According to r²SCAN on HSE06 geometries, the Ca–Cu complex (Ca_Hf–Cu_i) in monoclinic HfO2 (charge +2, spin 1/2, about C1 symmetry, nucleus: Hf with 7 O at 2.07 to 2.18 Å, 2.07 Å from the atom with the most spin) has an atomic spin population (Voronoi partitioning) of -0.017 electrons.